Simulation summary

| Compound | Case | Theory | Remark | Binding energy (positive if bound) relative to 2 separate atoms of interstitial H 5.5 Å into the amorphous La2O3 (Fermi level at the CBM of amorphous La2O3) [eV] |
|---|---|---|---|---|
| O-deficient site (V_O) with 2 H added, close to the a-La2O3/a-SiO2 interface | 1.8 Å into the amorphous La2O3 from interface 1 | r2SCAN | one site in one model; a lower electronic state wasn't relaxed; not checked against measurements | 0.09 |